Calculated properties

Au3AgPd4Pt (Imm2) / EAM (force field) / bulk elastic modulus: 170 GPa
PtRh3 (0001) (P6_3/mmc), film thickness 6.6 Å / DFT-HSE06 / density of electronic states g(E) within roughly 0.2 eV on either side of the Fermi level: 1.047 states/eV per atom
PdSe2 (Pa-3), calcium-on-palladium substitution (Ca_Pd), 1 of 16 replaced / HSEsol / density of electronic states g(E) within roughly 0.4 eV on either side of the Fermi level: 0.425 states/eV per atom
Al4Au3Rh3Fe2 (I4/mmm) / DFT-r2SCAN (remark: doubtful: it includes the strain energy of another functional's geometry) / ΔE_mix vs. P4/mmm FeRh3Al2 and P4/mmm FeAu3Al2: 46.16 meV/atom
Ga2Pd9Mn (P4/mmm), neutral missing palladium atom (V_Pd) (site 3 of 4), supercell of 48 atoms / r2SCAN+rVV10 (remark: not the ground state; doubtful) / total spin magnetic moment of the cell: 17.98 μB
La4N2O (11-20) (R-3m), film thickness 5.4 Å / DFT-HSE06 / E_vac − E_F: 2.5 eV
Ga2Zn2YSr (11-20) (P-3m1), film thickness 6.7 Å / DFT-r2SCAN / specific surface energy: 1.2 J m-2
bridgmanite (MgSiO3) (Pnma), germanium-on-magnesium substitution (Ge_Mg), 1 of 8 replaced / DFT-HSE06 / a-axis length: 4.947 Å / unit-cell edge length b: 6.925 Å / cell length c: 4.814 Å / average of the 8 shortest interatomic distances from the doping site: 2.323 Å / relative variation of the volume per atom: 2.016 %
GaAl3InBP6 (Cm) / HSEsol (remark: doubtful: it includes the strain energy of another functional's geometry) / ΔE_mix vs. Cm InGa4BP6 and Cm InAl4BP6: 0.165 meV/atom
Al2Ga3N3P2 (11-20) (R3m), film thickness 5.1 Å / DFT-HSE06 / ionization energy: 5.6 eV
InPd2Zr3 (110) (P4/mmm), film thickness 4.4 Å / DFT-PBEsol / E_vac − E_F: 3.8 eV
ZnLiRbO2 (C2/m), sulfur-on-oxygen substitution (S_O) (3-fold site), x_S = 12.5% / N12-SX / calculated largest energy gap near the Fermi level: 3.731 eV / calculated highest occupied to lowest unoccupied eigenvalue gap: 3.731 eV
Ni5Co3Ge8 (Pm), antimony-on-germanium substitution (Sb_Ge) (site 2 of 8), 1 of 16 replaced / PET-OMAD-S (machine-learned potential) / substitutional energy: 0.5 eV
Fe2BaSe4 (101) (I4/m), film thickness 8.6 Å / DFT-r2SCAN (remark: not the ground state; doubtful) / specific surface energy: 0.7 J m-2
HfSbTe (100) (Immm), film thickness 3.8 Å / TM / electron affinity: 4.0 eV
Ga2In2AsSb3 (Pm), tellurium-on-antimony substitution (Te_Sb) (site 3 of 3), 1 of 12 replaced / DFT-HSE06 / calculated highest occupied to lowest unoccupied eigenvalue gap: 0.000 eV